Computed values

rutile NbO2 (P42/mnm), at 4 GPa by PBE => calculated band gap 0.00 eV [measured: NbO2 (I41/a) at ambient pressure: band gap = 0.88 eV]